Calculated properties

amorphous phase of InGaZnO<sub>4</sub> (3 K/ps quench), Ga atom (bonded to 5 O; 2.91 Å from the defect) at interstitial H (charge +1; as a hydroxyl; nearest metals Zn at 2.4 Å, Zn at 2.5 Å, In at 2.6 Å, Ga at 2.9 Å and In at 3.0 Å) | r2SCAN (remark: such values missed their lab check; a learned potential made the glass; includes a lasting rearrangement of the glass) | ⁷¹Ga QCC (C_Q) -21.6 MHz | asymmetry parameter η of the electric field gradient tensor 0.70
amorphous oxide of In and Ga in the atomic ratio 3:1, Ga atom (bonded to 4 O at 1.82 to 1.89 Å), non-defective cell, melt-quench realization 2 | r2SCAN (remark: such values missed their lab check; a learned potential made the glass) | ⁷¹Ga QCC (C_Q) 15.2 MHz | asymmetry parameter η of the electric field gradient tensor 0.85
amorphous multicomponent oxide with In, Ga and Zn cations in a mole ratio of 2:1:1, Ga atom (bonded to 4 O; 2.75 Å from the defect) at an O vacancy (charge +2; the missing O was bonded to 1 In and 2 Ga; nearest metals In at 2.1 Å, Ga at 2.6 Å, Ga at 2.7 Å, Zn at 3.2 Å and In at 3.3 Å) | r2SCAN (remark: such values missed their lab check; a learned potential made the glass) | ⁷¹Ga QCC (C_Q) -23.6 MHz | asymmetry parameter η of the electric field gradient tensor 0.36
amorphous oxide of In and Ga in the atomic ratio 1:1, Ga atom (bonded to 4 O; 1.83 Å from the defect) at an O vacancy (charge +2; the missing O was bonded to 1 In and 2 Ga; nearest metals Ga at 1.7 Å, Ga at 1.8 Å, In at 2.1 Å, Ga at 3.0 Å and Ga at 3.2 Å) | LAK on r2SCAN geometries (remark: such values missed their lab check; a learned potential made the glass; the sign means little, as η is near 1) | ⁷¹Ga QCC (C_Q) -12.5 MHz
amorphous multicomponent oxide with In, Ga and Zn cations in a mole ratio of 1:2:1, Ga atom (bonded to 5 O at 1.84 to 2.32 Å), non-defective cell, melt-quench realization 3 | LAK on r2SCAN geometries (remark: such values missed their lab check; a learned potential made the glass) | ⁷¹Ga QCC (C_Q) -15.7 MHz
amorphous multicomponent oxide with In, Ga and Zn cations in a mole ratio of 10:1:1, Ga atom (bonded to 5 O; 2.77 Å from the defect) at interstitial H (charge -1; as H on metal; nearest metals In at 1.9 Å, In at 2.0 Å, Ga at 2.8 Å, Ga at 3.0 Å and In at 3.1 Å) | HSE06 on r2SCAN geometries (remark: such values missed their lab check; a learned potential made the glass; usually not the lowest form at this charge) | ⁷¹Ga QCC (C_Q) 19.8 MHz
amorphous multicomponent oxide with In, Ga and Zn cations in a mole ratio of 1:1:4, Ga atom (bonded to 4 O; 3.59 Å from the defect) at an O vacancy (charge 0; the missing O was bonded to 1 In and 3 Zn; nearest metals Zn at 1.5 Å, Zn at 1.7 Å, In at 1.9 Å, Zn at 2.5 Å and Zn at 3.6 Å) | r2SCAN (remark: such values missed their lab check; a learned potential made the glass) | ⁷¹Ga QCC (C_Q) 11.1 MHz | asymmetry parameter η of the electric field gradient tensor 0.81
amorphous multicomponent oxide with In, Ga and Zn cations in a mole ratio of 3:2:1, Ga atom (bonded to 5 O; 2.24 Å from the defect) at an O vacancy (charge +2; the missing O was bonded to 2 In and 2 Ga; nearest metals In at 2.2 Å, Ga at 2.2 Å, Ga at 2.3 Å, In at 2.4 Å and In at 3.0 Å) | LAK on r2SCAN geometries (remark: such values missed their lab check; a learned potential made the glass; includes a lasting rearrangement of the glass) | ⁷¹Ga QCC (C_Q) 16.6 MHz